Calculated properties

Crystal & Space group & Functional & Result \\
\hline
MgTi3V5O16 & P1 & r²SCAN+U & energy above hull 106 meV/atom; density 4.17 g/cm³ \\
CsUNpO6 & Imma & r²SCAN shifted to the HSE06 gap & refractive index at long wavelengths 1.98; electronic permittivity 3.94; refractive index at 589 nm 2.05; birefringence at long wavelengths 0.049; birefringence at 589 nm 0.057; Abbe number 19 \\
C9H14N4O & #2 & r²SCAN+rVV10 & electrons per atom (filled shells, N 2p) 3.7; band centre from the valence band top (filled shells, N 2p) -4.34 eV \\
TlLaIn2Cl6 & #146 & HSE06 & calculated band gap 3.75 eV \\